| Formula | Symmetry | Case | Method | Remark | Result |
|---|---|---|---|---|---|
| hexagonal Zr$_4$AlC$_2$S | P-6m2, hexagonal | - | r2SCAN | - | product of resistivity and electron mean free path along the least favourable axis 65.9 ×10⁻¹⁶ Ω m² |
| monoclinic Sr$_2$CuCl$_6$ | P2$_1$/c, monoclinic | - | r²SCAN+rVV10 | - | effective density of states at the valence band edge at 300 K 3.3e+20 cm⁻³; energy separation to the next valence band of the same spin 0.00 eV; energy distance to the opposite-spin VBM 0.17 eV |
| Ca2Rh3P2 | C2/m | - | r2SCAN | - | Drude plasma frequency 3.42 eV; rms Fermi velocity ⟨v_F²⟩^(1/2) 3.74 ×10⁵ m/s; ρ$_{0λ}$ product 18.2 ×10⁻¹⁶ Ω m²; smallest principal plasma frequency 1.82 eV; Drude plasma energy (maximum over directions) 4.39 eV; electrical resistivity times electron mean free path (ρ·λ) for transport along the best axis 10.9 ×10⁻¹⁶ Ω m² |
| triclinic C$_{21}$H$_{15}$NO$_8$ | P1, triclinic | - | r²SCAN + SOC | - | spin-splitting energy ΔE (VB) 0.00 meV; SOC-induced conduction-band spin splitting 0.00 meV |
| tetragonal La$_2$Au$_3$InAl$_4$ | P-4m2, tetragonal | - | r2SCAN | - | number of 5s electrons per indium atom in filled states 1.0; occupied In 5s band center relative to the Fermi level -6.37 eV; number of 5p electrons per indium atom in filled states 2.3; occupied In 5p band center relative to the Fermi level -3.31 eV; number of 3p electrons per aluminum atom in filled states 2.2; occupied Al 3p band center relative to the Fermi level -2.99 eV |
| monoclinic RbMgUTe$_3$ | P2$_1$/m, monoclinic | - | r²SCAN+rVV10 | - | energy above the convex hull 30 meV atom⁻¹; E$_{coh}$ 3.84 eV atom⁻¹; ρ$_{calc}$ 5.28 g cm⁻³ |
| monoclinic Ce$_2$OBr$_3$ | C2/m, monoclinic | - | r²SCAN+rVV10 | - | effective mass of holes in the b direction 2.3 m0 |
| orthorhombic LiAg$_3$O$_2$ | Ibam, orthorhombic | - | r²SCAN shifted to the HSE06 gap | - | calculated absorption onset relative to the band gap 0.57 eV; direct absorption edge (α = 10 μm⁻¹) 3.22 eV; absorption coefficient at 589 nm from direct transitions 0.098 per μm; ideal solar cell efficiency for a 0.5 μm thick absorber with direct absorption only 12.3 % |
| monoclinic Mg$_2$Ag$_4$ZnGa$_2$ | C2/m, monoclinic | - | r2SCAN | metallic, and in good metals electrons carry most of the heat | K/G 3.19; longitudinal acoustic velocity 3.87 km/s; v$_t$ 1.82 km/s; v$_m$ 2.05 km/s; Debye temperature (Θ$_D$) 236 K; amorphous limit of the lattice thermal conductivity 0.63 W m-1 K-1 |
| Tl3Mn2ScSe6 | C2/m | - | r2SCAN | - | EFG tensor eigenvalue V$_{zz}$ for Mn 0.44 ×10²¹ V/m²; Mn quadrupolar asymmetry parameter η$_Q$ 0.41; absolute value of eQV_zz/h at the manganese nucleus 3.48 MHz; highest-frequency Mn NQR line 1.01 MHz; EFG tensor eigenvalue V$_{zz}$ for Sc 0.72 ×10²¹ V/m²; Sc quadrupolar asymmetry parameter η$_Q$ 0.74 |
| tetragonal TiCo$_4$Al$_3$ | I4/mmm, tetragonal | - | r2SCAN | - | L* value 74; CIE 1976 a* coordinate -2; yellowness (b*) -2; colour coordinate C* (CIELAB) 3 |
| Cs2LiPuI5 | Cmc21 | - | r²SCAN+U | - | EFG tensor eigenvalue V$_{zz}$ for Li 0.086 ×10²¹ V/m²; Li quadrupolar asymmetry parameter η$_Q$ 0.56; absolute value of eQV_zz/h at the lithium nucleus 0.083 MHz; highest-frequency Li NQR line 0.044 MHz |
| tetragonal PuPd$_6$Hg | P4/mmm, tetragonal | - | r2SCAN | - | D(E$_F$) with spin-orbit interaction 0.36 per eV per atom |
| FePd2Pt | P4/mmm | - | r2SCAN | - | formation energy from the elements -0.14 eV atom⁻¹ |
| monoclinic Ba$_2$Pt$_6$SiSb | C2/m, monoclinic | - | r2SCAN | - | imaginary part of the interband dielectric function at 0.5 eV 44; imaginary part of the interband dielectric function at 0.75 eV 33; imaginary part of the interband dielectric function at 1 eV 26; imaginary part of the interband dielectric function at 1.25 eV 23; imaginary part of the interband dielectric function at 1.5 eV 21; imaginary part of the interband dielectric function at 2 eV 20 |
| tetragonal EuMnOsP$_2$ | I-4m2, tetragonal | 189Os Mössbauer spectrum | r2SCAN | - | δ(Os) relative to the ¹⁸⁹Ir source 0.23 mm/s |
| monoclinic Cd$_2$Mn$_3$O$_8$ | C2/m, monoclinic | - | HSE06 | - | calculated lowest direct bandgap 3.04 eV |
| CaLaMg2 | P4/mmm | - | r2SCAN | - | unscreened Drude ħω_p 3.41 eV; lowest principal unscreened plasma frequency 2.95 eV; lowest plasmon excitation energy 10.11 eV; LSPR quality factor −ε′/ε″ (λ = 633 nm) 0.54; α$_s$ (opaque sample) 38 %; luminous transmittance T$_{lum}$ for a 10 nm thin film 32 % |
| monoclinic WNi$_2$Pt$_6$ | C2/m, monoclinic | - | r2SCAN | - | formation energy from the elements -0.18 eV atom⁻¹ |
| tetragonal TaVMo | P4/nmm, tetragonal | - | r2SCAN | - | absolute value of eQV_zz/h at the vanadium nucleus 1.62 MHz; highest-frequency V NQR line 0.348 MHz; EFG tensor eigenvalue V$_{zz}$ for Mo 1.56 ×10²¹ V/m²; Mo quadrupolar asymmetry parameter η$_Q$ 0.00; absolute value of eQV_zz/h at the molybdenum nucleus 0.828 MHz; highest-frequency Mo NQR line 0.248 MHz |
| orthorhombic Sm$_{11}$Ni$_4$In$_9$ | Cmmm, orthorhombic | - | r2SCAN | - | EFG tensor eigenvalue V$_{zz}$ for Ni 6.69 ×10²¹ V/m²; Ni quadrupolar asymmetry parameter η$_Q$ 0.59; absolute value of eQV_zz/h at the nickel nucleus 26.2 MHz; highest-frequency Ni NQR line 13.8 MHz |
| hexagonal Sc$_3$PdAl$_3$Sn$_2$ | P-62m, hexagonal | - | r2SCAN | - | EFG tensor eigenvalue V$_{zz}$ for Sc 0.25 ×10²¹ V/m²; Sc quadrupolar asymmetry parameter η$_Q$ 0.10; absolute value of eQV_zz/h at the scandium nucleus 1.35 MHz; highest-frequency Sc NQR line 0.288 MHz; EFG tensor eigenvalue V$_{zz}$ for Pd -1.47 ×10²¹ V/m²; Pd quadrupolar asymmetry parameter η$_Q$ 0.00 |
| NH4CdCl3-type rubidium triiodoplumbate | - | - | r²SCAN+rVV10 | - | electron band mass 0.54 m0 |
| tetragonal WPt$_{12}$Ga$_3$ | P4/mmm, tetragonal | - | r2SCAN | - | K$_0$ 242 GPa |
| monoclinic Ta$_2$RhSi$_2$ | C2/m, monoclinic | - | r2SCAN | - | average interband ε₂ between 800 and 2500 nm 37 |
| LaRhAl5 | P4/mmm | - | r2SCAN | - | lanthanum 5d density of states at the Fermi energy per eV per lanthanum atom 0.38; lanthanum 4f density of states at the Fermi energy per eV per lanthanum atom 0.071; rhodium 4d density of states at the Fermi energy per eV per rhodium atom 0.21; aluminum 3p density of states at the Fermi energy per eV per aluminum atom 0.19 |
| triclinic MnFe$_3$Sb$_2$(PO$_4$)$_6$ | P1, triclinic | - | r²SCAN+U | - | effective mass of holes in a direction inclined at 6° to [011] 3.3 m0; effective mass of holes in a direction inclined at 9° to [01−1] 17 m0 |
| monoclinic CeCoC$_2$ | Cc, monoclinic | - | r2SCAN | - | volume per atom 12.8 Å3/atom |
| hexagonal Ba$_3$In$_2$Al$_3$ | P6$_3$/mmc, hexagonal | - | r2SCAN | - | barium 5d density of states at the Fermi energy per eV per barium atom 0.40; indium 5s density of states at the Fermi energy per eV per indium atom 0.025; indium 5p density of states at the Fermi energy per eV per indium atom 0.47; aluminum 3p density of states at the Fermi energy per eV per aluminum atom 0.26 |
| monoclinic Tl$_3$NpSb$_2$Se$_6$ | C2/m, monoclinic | - | r²SCAN+rVV10 shifted to the HSE06 gap | - | n(0) 3.57; high-frequency dielectric constant ε$_∞$ 12.8; refractive index at a wavelength of 589 nm 4.61; optical birefringence (λ → ∞) 0.040; birefringence value (Δn) at λ = 589 nm 0.219; direct absorption edge (α = 1 μm⁻¹) 1.58 eV |
| orthorhombic CsCe$_2$S$_6$ | Amm2, orthorhombic | - | r²SCAN+rVV10 | - | EFG tensor eigenvalue V$_{zz}$ for Cs -7.39 ×10²¹ V/m²; Cs quadrupolar asymmetry parameter η$_Q$ 0.11; absolute value of eQV_zz/h at the cesium nucleus 0.613 MHz; highest-frequency Cs NQR line 0.131 MHz |
| tetragonal CaRu$_2$B$_2$ | I4/mmm, tetragonal | - | r2SCAN | - | product of resistivity and electron mean free path along the least favourable axis 67.2 ×10⁻¹⁶ Ω m² |